Q: What does r2SCAN meta-GGA give for Ni15GaSb4 (space group P4/mmm, #123)?
A: The theoretical band-gap energy (incl. SOC) is 0.00 eV.

Task: estimate the HSE06 hybrid DFT result for K2MnU2Se6 (space group C2/m, #12).
Answer: theoretical E_g 1.9 eV

Q: What does r2SCAN meta-GGA give for Cd2PdPuO6 (space group C2/m, #12)?
A: The enthalpy of formation is -1.7 eV/atom.

Task: estimate the r2SCAN meta-GGA result for Sc4CoIn3 (space group P4/mmm, #123).
Answer: shortest Sc–Co bond length 2.75 Å and shortest Sc–In bond length 3.11 Å

Task: estimate the r2SCAN meta-GGA result for ScPd2ZnGa2 (space group P-3m1, #164).
Answer: elastic tensor component C11 202 GPa, elastic tensor component C12 122 GPa, elastic tensor component C13 82.9 GPa, elastic tensor component C33 110 GPa, elastic tensor component C44 16.9 GPa and elastic tensor component C14 24.3 GPa

Task: estimate the r2SCAN+U result for Ba3Hf2VO9 (space group C2/m).
Answer: elastic tensor component C46 -5.1 GPa

Task: estimate the r2SCAN+rVV10 result for C14H18N3OP (space group Cmc21).
Answer: average volume of carbon atoms by Bader partitioning 10.8 Å^3, average volume of hydrogen atoms by Bader partitioning 6.2 Å^3, average volume of phosphorus atoms by Bader partitioning 3.2 Å^3, average volume of oxygen atoms by Bader partitioning 18.0 Å^3 and average volume of nitrogen atoms by Bader partitioning 14.2 Å^3

Q: What does r2SCAN meta-GGA give for Hf2Mn3Ni (space group R-3m)?
A: The magnitude of the spin contribution to the hafnium magnetic moment in the presence of SOC is 0.65 Bohr magnetons, the magnitude of the spin contribution to the manganese magnetic moment in the presence of SOC is 3.13 Bohr magnetons, the magnitude of the spin contribution to the nickel magnetic moment in the presence of SOC is 0.62 Bohr magnetons and the total spin moment (SOC included) is 7.79 μB per formula unit.

Q: What does r2SCAN meta-GGA give for strontium thiogallate (space group Cccm, #66)?
A: The shear modulus G is 24.3 GPa, the Young's modulus is 60.5 GPa, the Poisson's ratio ν is 0.24, the theoretical density is 3.53 g/cc, the hydrostatic bulk modulus is 37.7 GPa and the universal anisotropic index is 0.55.

Q: What does r2SCAN meta-GGA give for Ta3W (space group P2/m, #10)?
A: The average imaginary part of the interband relative permittivity (800–2500 nm) is 22.

Task: estimate the r2SCAN+rVV10 result for Ba3Sr3As4P2 (space group P-62m, #189).
Answer: E_hull 19 meV/atom, cohesion energy 3.93 eV/atom and theoretical density 4.44 g/cc

Task: estimate the r2SCAN meta-GGA result for Y2Pd3Cu2 (space group C2/m, #12).
Answer: principal EFG component V_zz at the Y site -4.77 ×10²¹ V/m², asymmetry parameter of the electric field gradient at Y 0.84, principal EFG component V_zz at the Cu site 2.07 ×10²¹ V/m², asymmetry parameter of the electric field gradient at Cu 0.58, magnitude of e²qQ/h at the Cu site 11.0 MHz and highest NQR transition frequency for Cu 5.82 MHz

Q: What does r2SCAN meta-GGA give for Pd2CuZn5 (space group I4/mmm, #139)?
A: The enthalpy of formation is -0.3 eV/atom.

Task: estimate the r2SCAN meta-GGA result for GdLuS3 (space group Cmcm, #63).
Answer: number of 3p electrons per sulfur atom in filled states 4.7 and sulfur 3p band centre (filled states only, valence band top at zero) -2.45 eV

Q: What does r2SCAN meta-GGA give for calcium diselenite (space group Pbcn, #60)?
A: The bulk-to-shear modulus ratio is 2.28, the longitudinal sound velocity is 4.50 km s⁻¹, the transverse acoustic velocity is 2.37 km s⁻¹, the Debye velocity is 2.65 km s⁻¹, the Debye temperature is 310 K and the minimum lattice thermal conductivity is 0.80 W/mK.

Q: What does r2SCAN meta-GGA give for NaLi2Sb (space group Fm-3m, #225)?
A: The elastic tensor component C11 is 54.0 GPa, the elastic tensor component C12 is 19.4 GPa and the elastic tensor component C44 is 33.0 GPa.

Q: What does r2SCAN meta-GGA give for CrNi5Cu2 (space group I4/mmm, #139)?
A: The enthalpy of formation is 0.0 eV/atom.

Task: estimate the r2SCAN+rVV10 result for Rb2TlRuCl6 (space group I4/m, #87).
Answer: separation of the two highest valence bands in the VBM spin channel 0.00 eV

Task: estimate the r2SCAN meta-GGA result for Sc6GeAs2Te3 (space group C2/m, #12).
Answer: average imaginary part of the interband relative permittivity (800–2500 nm) 4.9

Q: What does r2SCAN meta-GGA give for YRuPtGe2 (space group I-4m2)?
A: The bulk resistivity times mean free path along the axis where the product is largest is 22.6 ×10⁻¹⁶ Ω m².

Q: What does HSE06 hybrid DFT give for BaFe(AsO4)2 (space group C2, #5)?
A: The largest sphere-integrated Fe moment magnitude is 4.06 Bohr magnetons and the largest sphere-integrated O moment magnitude is 0.46 Bohr magnetons.

Q: What does GW (G0W0 from r2SCAN) give for AuPS4 (space group P-1)?
A: The theoretical smallest valence-to-conduction band separation at the same k-point is 2.80 eV, the quasiparticle residue at the top of the valence band is 0.74, the quasiparticle weight at the conduction band minimum is 0.76, the theoretical band-gap energy (incl. SOC) is 2.37 eV and the theoretical minimum direct band gap with spin-orbit coupling is 2.82 eV.

Q: What does r2SCAN+rVV10 give for C6H6N4O4 (space group Cc, #9)?
A: The enthalpy of formation is -0.1 eV/atom.

Q: What does r2SCAN meta-GGA give for Sc3TiP4 (space group Cmmm, #65)?
A: The plasma energy is 3.98 eV, the root mean square (RMS) electron velocity on the Fermi surface is 6.41 ×10⁵ m/s, the ρ_0 × λ is 20.2 ×10⁻¹⁶ Ω m², the minimum plasma frequency is 3.80 eV, the largest principal plasma frequency is 4.08 eV and the ρλ product along the best axis is 19.5 ×10⁻¹⁶ Ω m².

Task: estimate the r2SCAN meta-GGA result for Zr5Pt (space group Cmmm).
Answer: PDOS(E_F) of zirconium 4d orbitals per eV per atom of Zr 0.85 and PDOS(E_F) of platinum 5d orbitals per eV per atom of Pt 0.18

Q: What does r2SCAN meta-GGA give for ordered AuIn0.5Ga1.5 (space group P-1, #2)?
A: The density of states at the Fermi energy including spin-orbit interaction is 0.32 per eV per atom.

Task: estimate the r2SCAN meta-GGA result for Sr8MgAu2 (space group C2/m, #12).
Answer: PDOS(E_F) of strontium 4d orbitals per eV per atom of Sr 0.86 and PDOS(E_F) of gold 5d orbitals per eV per atom of Au 0.042

Q: What does r2SCAN meta-GGA give for Sc2CoCu2 (space group I4/mmm)?
A: The compression modulus is 107 GPa.

Q: What does r2SCAN+rVV10 give for Cs2TcP2 (space group Ibam, #72)?
A: The bulk resistivity times mean free path along the axis where the product is largest is 372 ×10⁻¹⁶ Ω m² and the current spin polarisation P is 13 %.

Q: What does r2SCAN meta-GGA give for Zr2RhSi (space group Amm2, #38)?
A: The principal EFG component V_zz at the Rh site is 9.99 ×10²¹ V/m², the asymmetry parameter of the electric field gradient at Rh is 0.27, the principal EFG component V_zz at the Si site is 0.62 ×10²¹ V/m² and the asymmetry parameter of the electric field gradient at Si is 0.45.

Task: estimate the r2SCAN meta-GGA result for Pt3Cu2Zn (space group P-3m1).
Answer: interband contribution to ε_2 at 0.5 eV 36, interband contribution to ε_2 at 0.75 eV 28, interband contribution to ε_2 at 1 eV 28, interband contribution to ε_2 at 1.25 eV 33, interband contribution to ε_2 at 1.5 eV 29 and interband contribution to ε_2 at 2 eV 24

Q: What does r2SCAN meta-GGA give for Ca8AuIn2 (space group C2/m, #12)?
A: The hyperbolic bandwidth is 0.00 eV and the average imaginary part of the interband relative permittivity (800–2500 nm) is 33.